DFT results

compound & case & functional & remark & barrier height ΔE‡ above the adsorbed pre-reaction complex [eV] & transition-state energy relative to the separated reactants [eV] \\
\hline
amorphous SiO2 surface bearing 1.4 free OH groups per square nanometer & etch step (*O)SiF3 + HF(g) → *OH + SiF4(g) (HF breaking the last Si-O back bond, with a neighbouring group of the surface as the proton's relay; once the site has reacted with 2 HF), initial coordination shell of the reacting Si: 3 F at 1.56, 1.57 and 1.58 Å plus 1 O at 1.59 Å, scissile bond 1.59 Å, supercell area 1.45 nm² & HSE06-D3(BJ)//r2SCAN+rVV10 with a ωB97M-V cluster correction & r2SCAN+rVV10 missed its lab check on barriers; a higher saddle may lie on the way; one patch of a glass that a learned potential made; one site of one small amorphous model; the saddle covers only a later part of the step; the surface is metastable, as it has a lower form & 1.85 & 1.45 \\